| Formula | Space group | System | Functional | Remark | Defect formation energy [eV] |
|---|---|---|---|---|---|
| orthorhombic In₆AsSb₅ | Amm2 | neutral antisite Sb on the In sublattice (Sb_In) (site 2 of 4), 24-atom supercell, referenced to the pure elements | GGA-PBEsol | - | 0.31 |
| monoclinic Ni₂HfSi₃ | C2/m | neutral interstitial Hf (Hfᵢ), 48-atom supercell, referenced to the pure elements | HSE | doubtful: it includes the strain energy of another functional's geometry | 3.78 |